DFT results

r²SCAN predicts that Pb4MgS5 in No. 87 has an energy of formation of -0.8 eV per atom. DD-r²SCANH with spin-orbit coupling gives Na4Zn3V3O12Cl in No. 161 an excess of the least direct gap over the band gap by DD-r2SCANH of 0.00 eV. r²SCAN predicts that ZrW2N4 in No. 26 has a theoretical band gap of 0.0 eV. r²SCAN predicts that Na16Ga4GeTe12 in No. 197 has a density of 3.90 g/cm³, an energy above competing phases of 63 meV/atom and a cohesive energy of 2.69 eV/atom. r²SCAN gives Si4ON4 in No. 26 a volume of 12 Å³ per atom. r²SCAN gives Y2Cu9Zn8 in No. 166 a resistivity at 300 K of 24 μΩ cm. HSE06 gives Na2MgNb4O8 in No. 10 an energy of formation of -2.5 eV per atom. r²SCAN+rVV10 gives Y4CoSc3W4O24 in No. 1 a volume of 12 Å³ per atom. r²SCAN+rVV10 with independent particles and HSE06's gap, where absorption reaches 1 per μm gives Li2V2SeS3 in Pmc21 (remark: by direct transitions alone, 0.03 eV above the indirect gap) a photon energy at which absorption reaches 1 per μm of 1.44 eV. r²SCAN predicts that a Li5CaLaTe2(001) slab in No. 129 has a surface energy of 0.3 J/m². r²SCAN's bands fitted to HSE06's (with spin-orbit coupling) gives GaSbO4 in No. 109 (temperature: 300, bands: hse06, carriers: electrons, doping: 19) a band gap of the bands used, in HSE06 with spin-orbit coupling of 2.84 eV. r²SCAN predicts that Y2CoAl8 in No. 123 has a volume of 18 Å³ per atom. PBEsol predicts that the (112) surface of Y2Au6Cd in I4/mmm has a work function of 4.1 eV. r²SCAN gives a V3N(010) slab in No. 36 a work function of 4.2 eV. HSE06, on the structure from r²SCAN+U gives VSbO3 in No. 62 an electronic permittivity of 6.35. r²SCAN gives Rb3K3BaHfNb6O21 in No. 1 (remark: without LO-TO splitting) a top optical phonon of 850 cm⁻¹. r²SCAN predicts that Ac2Te3S2 in C2 has a net moment of 0.0 μB per atom. r²SCAN predicts that V2CrMnSi in No. 160 has an energy of formation of -0.3 eV per atom. r²SCAN predicts that the (113) surface of HfTa2ReOsB2 in Amm2 has a surface energy of 3.3 J/m². r²SCAN gives Fe3Ni in Fm-3m a density of 8.10 g/cm³, an energy above competing phases of 27 meV/atom, a cohesive energy of 4.70 eV/atom and a states at Fermi level of 0.69 per eV per atom. r²SCAN gives W23Si44Bi8As2 in No. 12 a volume of 16 Å³ per atom. r²SCAN predicts that Be7SiN6 in Pmm2 has a shear modulus of 193 GPa and a Young's modulus of 449 GPa. HSE06 with spin-orbit coupling where it matters predicts that Mg2HgTe3 in No. 156 (carriers: both) has a mean electron mass of 0.12 electron masses. the bands' velocities (r²SCAN, with PBEsol's spin-orbit correction) gives Sc4Sb3Te in No. 65 a plasma energy in r2SCAN, with any correction for spin-orbit coupling of 3.41 eV. PBE0 gives ordered CaZr0.5Ti0.5SiO5 in No. 2 an electronic permittivity of 3.49, a lowest optical vibration at Γ of 91 cm⁻¹ and a highest vibration at Γ, with the longitudinal shift of 1037 cm⁻¹. r²SCAN+rVV10 gives SnSeS in No. 164 a bulk modulus of 34 GPa. derived from AMSET without the carriers' screening of phonons (r²SCAN's bands fitted to HSE06's, with spin-orbit coupling), and from the phonons' Boltzmann equation (r²SCAN) predicts that BaThP2 in No. 166 (temperature: 300) has a peak figure of merit with electrons at 600 K for the lattice scaled from 300 K of 0.25. Boltzmann equation in r²SCAN predicts that Pd2PtS3 in P42/mmc (temperature: 300) has a mean lattice thermal conductivity in r2SCAN at 300 K of 33.9 W/(m K), a lattice thermal conductivity in its worst direction at 300 K by the Boltzmann equation in r2SCAN of 18.51 W/(m K), a ratio of the best direction's lattice thermal conductivity to the worst's at 300 K by the Boltzmann equation in r2SCAN of 2.25, a mean width of the phonons, as a share of their frequency, at 300 K by the Boltzmann equation in r2SCAN of 0.32 % and a share of the lattice thermal conductivity that is tunnelling between modes at 300 K by the Boltzmann equation in r2SCAN of 0.33 %. r²SCAN predicts that the (100) surface of Ni2Al2O7 in C2/m (no spin) has a surface energy of 0.6 J/m². PBEsol, with the gap widened to HSE06's gives GeSi7C8 in P-4m2 (carriers: electrons) an electronic permittivity with the gap widened to HSE06's of 6.5 and a static permittivity with the gap widened to HSE06's of 9.7. r²SCAN+U predicts that SmBiAl2Mo2O12 in No. 147 has a volume of 12 Å³ per atom. r²SCAN predicts that Hf3Ti2TaN6 in No. 187 has an energy of formation of -1.8 eV per atom.